Simulation summary

At the ωB97M-V/SMD//B3LYP-D4 level, the second transition state in the aqueous cleavage of the Si-Si bond of SiH3-SiH3 (a cluster model of silicon) by HF2⁻ (1 further explicit water, etchant at 1 mol/L, associative path; at this point: Si-Si breaks and 2 H transfers) shows a bond order (Wiberg) of the Si–Si linkage to the departing fragment of 0.06, an IAO charge on the central Si atom of 1.08 e and an IAO charge q(Si) of the leaving atom of -0.01 e.

At the r2SCAN level, an O atom (bonded to 2 In and 1 Ga; to 3 In and 1 Ga without the defect; 3.47 Å from the defect) at an O vacancy holding one H (charge +1; as H on metal; the missing O was bonded to 2 In and 2 Zn; nearest metals Zn at 1.5 Å, In at 2.2 Å, In at 2.3 Å, Zn at 2.3 Å and Zn at 3.4 Å) in amorphous In-Ga-Zn oxide (In:Ga:Zn = 3:1:1) (remark: not checked against measurements; a learned potential made the glass; without the cell's charged background, about 0.2 eV higher per unit of positive charge; with the core hole its sign may differ) shows an initial-state ΔBE(O 1s) vs. the O mean in the defect-free film of 0.24 eV and an initial-state O 1s core-level shift (CLS) from the same atom's binding energy in the pristine structure of -0.29 eV.

At the ωB97M-V//ωB97X-D3(BJ) level, the gas-phase dissociation Zr(NHtBu)(OMe)3⁺ → Zr(NHtBu)(OMe)2 + OCH3⁺ (rearranged) (remark: not checked against measurements) shows a dissociation energy at 0 K of 4.62 eV.

According to HSE06 on r2SCAN geometries, a Ga atom (bonded to 4 O; 3.45 Å from the defect) at an O vacancy (charge +2; the missing O was bonded to 1 Ga and 2 Zn; nearest metals Zn at 2.5 Å, Zn at 2.5 Å, Ga at 2.8 Å, Ga at 3.1 Å and Ga at 3.4 Å) in amorphous Ga-Zn oxide (Ga:Zn = 1:1) (remark: such values missed their lab check; a learned potential made the glass; includes a lasting rearrangement of the glass) has a ⁷¹Ga NMR quadrupolar coupling parameter C_Q of 17.9 MHz.

According to optB88-vdW on rev-vdW-DF2 geometries, an ordered monolayer of the alcohol C10H5F17O (R-OH → RO* + H*, R = 1H,1H,2H,2H-perfluorodecyl, H* on a surface anion) on clean (101) facet of anatase-phase TiO2 (packing density 2.58 molecules/nm², 1 per supercell) (remark: this kind of calculation missed its lab check; such changes were mostly too negative; protons moved, so the layer isn't quite the equation's product) has a ΔΦ (vacuum level shift, no band bending) of -0.94 eV.

According to HSE06, In on Zr's site in monoclinic ZrO2 (P21/c) (charge 0, spin 1/2, about C1 symmetry, nucleus: O with 2 Zr at 2.02 to 2.15 Å and 1 In at 2.12 Å, 3.04 Å from the atom with the most spin) (remark: a lower, rearranged state exists) has a smallest-magnitude principal value of the ¹⁷O hyperfine tensor of 1.16 MHz, a ¹⁷O principal hyperfine coupling constant (middle by magnitude) of 1.34 MHz, a ¹⁷O principal hyperfine coupling constant (largest in magnitude) of -8.97 MHz and an A_iso^core(¹⁷O) of 2.68 MHz.

At the r2SCAN level, Sn on Ga's site next to a vacancy of In in InGaZnO4 (P2/m) (with its cations ordered, on the In site with 6 O neighbours at a mean 2.19 Å, net spin 2 μB at charge +2 and 1 μB at charge +1) (remark: the same atoms are lower as another defect; one charge would lose its carrier to a band; this method missed its lab check) shows a transition level ε(+2/+1) measured from the VBM of -0.10 eV and a transition level ε(+2/+1) measured down from the CBM of 1.89 eV.

According to binary-encounter-Bethe (BEB) theory on Hartree-Fock orbitals with an ωB97M-V threshold, gaseous Cp (name: cyclopentadienyl radical) (remark: not checked against measurements) has a k_ion (Maxwellian electrons, k_BT = 2 eV) of 4.6e-16 m³/s.

At the ωB97M-V/SMD//B3LYP-D4 level, the second intermediate in the aqueous cleavage of the Si-N bond of Si(OH)3-NHSiH3 (a cluster model of silicon nitride) by HF2⁻ (no further explicit waters, etchant at 1 mol/L, associative path; at this point: adduct) shows a Wiberg bond order (WBO) of the silicon–nitrogen bond to the leaving group of 0.40, an IAO charge on the central Si atom of 1.90 e, an IAO charge q(N) of the leaving atom of -0.97 e and a Si-F Wiberg bond order (new bond) of 0.50.

According to HSE06 on r2SCAN geometries, an O atom (bonded to 2 In and 1 Ga at 1.86 to 2.19 Å) in amorphous oxide of In and Ga in the atomic ratio 1:1 (melt-quench model no. 6, without defects) (remark: such values missed their lab check; a learned potential made the glass) has a C_Q(¹⁷O) of 4.03 MHz.

At the ωB97M-V//ωB97X-D3(BJ) level, gaseous NbF4(PMe3) (name: tetrafluoro(trimethylphosphine)niobium) (remark: not checked against measurements) shows an adiabatic EA of 0.95 eV.

According to RPBE//rev-vdW-DF2, the reaction CH3CH2I* → CH2CH2I* + H* on Ru(0001) precovered with 5.9 Cl per nm² (1.02 nm² cell) (remark: not checked against measurements) has a reaction energy for separately adsorbed reactants and products of 1.16 eV.

According to RPBE//rev-vdW-DF2, the reaction Ni(iPr-amd)2* → Ni(iPr-amd)* + iPr-amd* on Ni/Si-terminated NiSi(111) precovered with 1.3 N(CH3)2 per nm² (1.54 nm² cell, iPr-amd: N,N'-diisopropylacetamidinate) (remark: the surface itself rearranges; the layer rearranges into a higher form than its reference, and a lower one may exist; the clean surface was searched harder than the layer; DFT didn't follow the whole path; the clean surface's value is doubtful) has a difference in gas-referenced transition-state energy between the covered and clean surfaces (covered − clean) of 1.27 eV.

According to RPBE//rev-vdW-DF2, the reaction HCl* → Cl* + H* on Ir(111) precovered with 7.8 Cl per nm² (1.03 nm² cell) (remark: the search may have missed a lower arrangement of the layer; it binds differently on the clean surface) has a difference in gas-referenced transition-state energy between the covered and clean surfaces (covered − clean) of 0.98 eV.

At the PW6B95-D3(BJ)//ωB97X-D3(BJ) level, the gas-phase protolysis Rh(CH2CHCHCH2)Cp + CH3OH → Rh(CH2CHCHCH2)(CH3O) + CpH (remark: the same calculation in ωB97M-V missed its lab check on transition metals' reaction enthalpies) shows an enthalpy of reaction at 298 K of 180.2 kJ mol⁻¹.

At the HSE06 on r2SCAN+rVV10 geometries level, α-PbO2-type TiO2 co-doped with 1 B on Ti sites and 1 F on O sites in 16 formula units (energetically preferred among sampled configurations, mechanically free, P1 structure) (remark: not checked against measurements; the α-PbO2-type cell's phonons weren't tested) shows a computed VBM–CBM gap of 4.20 eV.

According to LC-ωPBE-D3(BJ)/SMD//B3LYP-D4, the breaking of the gallium–oxygen bond by H3PO4 in water in the Ga(OH)2(H2O)–OIn(OH)2(H2O) cluster model of indium, gallium, zinc or tin oxide (for example IGZO or ITO) (3 extra explicit H2O, [etchant] = 1 M, incoming ligand coordinates to the metal first) (remark: this method missed its lab check; the change with temperature is unreliable; the metal has fewer neighbors than in many solids, so may react far more easily than its film; the metal may hold too few waters; ωB97M-V's barriers on metals are below measured ones; forms with a further bridge, which can be much lower, were left out) has a log10 of the per-bond transition state theory rate in s⁻¹ at 80 °C in 1 M etchant of 6.1 and a log10 of the per-bond transition state theory rate in s⁻¹ at 160 °C in 1 M etchant of 7.5.

According to PW6B95-D3(BJ)//ωB97X-D3(BJ), the gas-phase oxidative addition TaHCp2 + HI → TaH2Cp2I (remark: the same calculation in ωB97M-V missed its lab check on transition metals' reaction enthalpies; strong spin-orbit coupling is left out) has an enthalpy of reaction at 298 K of -226.6 kJ mol⁻¹.

According to HSE06 on r2SCAN geometries, an In atom (bonded to 5 O at 2.01 to 2.63 Å) in amorphous oxide of In and Ga in the atomic ratio 2:1 (melt-quench model no. 8, without defects) (remark: such values missed their lab check, which had only other elements; a learned potential made the glass) has a ¹¹⁵In C_Q of -359 MHz.

According to ωB97M-V//ωB97X-D3(BJ), the gas-phase reaction of Ru(cod)(CO)2 with CH3OH to give RuH(CH3O)(cod)(CO)2 (cod: 1,5-cyclooctadiene) (remark: this method missed its lab check on transition metals' reaction enthalpies) has an enthalpy of reaction at 298 K of -45.5 kJ mol⁻¹, a ΔG_rxn (100 °C, 1 bar) of 21.0 kJ mol⁻¹, a ΔG_rxn (200 °C, 1 bar) of 38.8 kJ mol⁻¹, a ΔG_rxn (300 °C, 1 bar) of 56.5 kJ mol⁻¹ and a ΔG_rxn (400 °C, 1 bar) of 74.0 kJ mol⁻¹.

According to HSE06, interstitial O near the interface of SiO2 on Si0.75Ge0.25(001) strained to Si (located 1.9 Å inside the amorphous SiO2 layer from interface 1, coordinated by 1 Ge + 2 Si at charge +1 and by 2 Si at charge -2) (remark: one site in one model; one charge is only metastable; not converged with the cell's size; this method missed its lab check; includes rebonding) has an offset ΔQ of the potential energy minima in the configuration coordinate diagram, 0/-2 of 13.2 amu^½ Å.

According to LAK on r2SCAN geometries, an In atom (neighbours O at 2.04, 2.20, 2.21, 2.35 and 2.43 Å; H at 1.89 Å; nearest metal Zn at 3.18 Å; 1.89 Å from the defect) at an O vacancy with one H 3.7 Å away (charge +1; as H on metal; the missing O was bonded to 3 In and 1 Zn; the metals nearest to the vacant site are Zn at 1.6 Å, In at 2.1 Å, In at 2.6 Å, Zn at 3.0 Å and In at 3.0 Å) in In-Ga-Zn oxide (amorphous, 5:1:3 metal atomic ratio) (remark: such values missed their lab check, which had only other elements; a learned potential made the glass) has a ¹¹⁵In C_Q of -281 MHz and a η (EFG) of 0.68.

At the collision-limit rate theory on PW6B95-D3(BJ)//ωB97X-D3(BJ) level, the gas-phase formation of Hf(HCOO)I3 and HI from HfI4 and HCOOH by protonolysis (remark: the same calculation in ωB97M-V missed its lab check on rates; no saddle was found, and the real rate may be far lower; a second search found a slower path, over a saddle) shows an upper bound on log10(k_∞/cm³ molecule⁻¹ s⁻¹) at 100 °C of -9.6, an upper bound on log10(k_∞/cm³ molecule⁻¹ s⁻¹) at 200 °C of -9.5, an upper bound on log10(k_∞/cm³ molecule⁻¹ s⁻¹) at 300 °C of -9.5 and an upper bound on log10(k_∞/cm³ molecule⁻¹ s⁻¹) at 400 °C of -9.5.

According to binary-encounter-Bethe (BEB) theory on G0W0 levels//ωB97X-D3(BJ), gaseous SiCl3(SH) (name: trichloro(sulfanyl)silane) (remark: not checked against measurements) has an electron kinetic energy at the ionisation cross-section peak (E_peak) of 67 eV.

According to harmonic transition-state theory on rev-vdW-DF2, the formation of CH3CH(CH2)OH* and H* from CH3CH(CH3)OH* on the Mo(110) slab with Cp preadsorbed at a surface density of 2.3 nm⁻² (lateral cell area: 1.75 nm²) (remark: this method missed its lab check on clean surfaces' barriers; may be too fast, as any rise to the separated fragments isn't counted) has a 200 °C forward rate constant, log10(k/s⁻¹) of 6.4, a 300 °C forward rate constant, log10(k/s⁻¹) of 7.5 and a 400 °C forward rate constant, log10(k/s⁻¹) of 8.3.

At the r2SCAN on HSE06 geometries level, a Ta-on-Al substitution (TaAl) in wurtzite aluminium nitride (P63mc) (charge 0, spin 1, about C3v symmetry, nucleus: Al with 4 N at 1.87 to 1.92 Å, 2.88 Å from the atom with the most spin, mean of 3 alike) (remark: the isotropic part lacks core polarization) shows an a_iso(²⁷Al) of 12.1 MHz and a ²⁷Al anisotropic hyperfine constant b (A∥ = a + 2b) of -0.27 MHz.

According to HSE06-D3(BJ) on r2SCAN+rVV10 geometries, an AP-stacked bilayer of GaSe-structured InS with the AbbA CbbC stacking sequence (stacking notation starts at the bottom, capitals mark anions) (remark: not checked against measurements; sensitive to the layer spacing, which this method didn't relax) has an energy relative to AbbA BaaB stacking of -1.69 meV per unit cell.

At the LAK with a full core hole on r2SCAN geometries level, an O atom (neighbours Ga at 1.82 Å (which has 4 O), In at 2.11 Å (5 O), In at 2.12 Å (6 O); 2.75 Å from the defect) at an O vacancy (charge +2; the missing O was bonded to 1 In and 2 Ga; nearest metals In at 2.2 Å, Ga at 2.4 Å, Ga at 3.2 Å, In at 3.7 Å and Ga at 3.8 Å) in amorphous In-Ga-Zn oxide (In:Ga:Zn = 3:2:1) (remark: such values missed their lab check; a learned potential made the glass) shows an O K-edge XAS onset shift vs. the same atom in the defect-free structure of 0.18 eV and a centre-of-gravity shift of the O K-edge absorption spectrum with respect to the same atom in the defect-free cell of -0.15 eV.

At the ωB97X-D3(BJ) level, the ZrF4 + BCl3 → ZrClF3 + BCl2F ligand-exchange transition state in the gas phase (step 2 of 2 along the singlet reaction coordinate) shows a B–F distance (bond formed in the reaction) of 1.43 angstrom and a Mayer bond order of the new B–F bond made by the reaction of 0.84.

At the r2SCAN level, the F-Nb pair (FS–NbMo) in molybdenite (moly disulfide) (P63/mmc) (2H structure, lattice parameters fixed at measured values, net charge 0) (remark: such values missed their lab check, which had only other elements) shows an initial-state ΔBE(S 2p) vs. defect-free crystal (single atom at r = 2.4 Å from defect center) of -0.22 eV, an initial-state Mo 3d core-level shift (CLS) in binding energy vs. pristine bulk, mean over 2 atoms 2.5 Å from the defect centre of 0.25 eV, an initial-state S 2p core-level shift (CLS) in binding energy vs. pristine bulk, mean over 2 atoms 2.6 Å from the defect centre of -0.27 eV, an initial-state S 2p core-level shift (CLS) in binding energy vs. pristine bulk, mean over 2 atoms 3.3 Å from the defect centre of -0.23 eV, an initial-state Mo 3d core-level shift (CLS) in binding energy vs. pristine bulk, mean over 2 atoms 3.4 Å from the defect centre of -0.07 eV and an initial-state S 2p core-level shift (CLS) in binding energy vs. pristine bulk, mean over 2 atoms 3.4 Å from the defect centre of 0.04 eV.

According to DLPNO-CCSD(T)/CBS//B3LYP-D4 plus ωB97M-V/SMD solvation, the transformation of Si(OH)3(OIn(OH)2(H2O)) into P(O)(OH)2(OIn(OH)2(H2O)) by aqueous H3PO4 with Si(OH)4 as the by-product (undissociated solutes at 1 mol L⁻¹ in pure water, no explicit solvent molecules) (remark: checked against only a few measurements) has a reaction free energy at 25 °C of -29.9 kJ mol⁻¹.

According to PBEsol on HSE06 geometries, the C-Mg pair (CSi–MgSi) in beta-trisilicon tetranitride (charge -1, spin 1/2, about C1 symmetry, nucleus: Mg with 4 N at 1.94 to 2.02 Å, part of the defect, 3.24 Å from the atom with the most spin) has an e²qQ/h for ²⁵Mg of 6.05 MHz and a Voronoi atomic spin population ρ of -0.001 electrons.